First-principles data

1. 3C-SiC(001) 2×1 covered by H, neutral Al atom on Si's site, 1.52 nm² simulation cell: HSE06-D3(BJ)//r2SCAN+rVV10 (remark: r2SCAN+rVV10 missed its lab check; a carrier lies partly on the slab's underside; its electronic state is in doubt) segregation energy from the ninth atomic layer to the top atomic layer (negative if favourable) -0.45 eV, segregation energy from the ninth atomic layer to the third atomic layer (between the dimer rows) (negative if favourable) 0.15 eV, segregation energy from the ninth atomic layer to the third atomic layer (under a dimer row) (negative if favourable) -0.11 eV, segregation energy from the ninth atomic layer to the top atomic layer, with that site's H gone to the gas as ½ H2 (negative if favourable) -0.56 eV